DFT results

Crystal	Symmetry	Case	Method	Remark	Result
TaPd	P4/mmm, tetragonal	-	SevenNet-l3i5 (machine-learned potential)	without LO-TO splitting	highest Γ-point phonon frequency 197 cm^-1
Ga5AlSb6	C222	-	DFT-PBEsol	without LO-TO splitting	highest Γ-point phonon frequency 312 cm^-1
Nb2Pt	I4/mcm, tetragonal	at 12 GPa	PET-MAD-S 1.6 (machine-learned potential)	without LO-TO splitting	highest Γ-point phonon frequency 290 cm^-1
CuPSe	Pmn2_1, orthorhombic	-	DFT-r2SCAN	-	cell volume per atom 17.7 Å^3/atom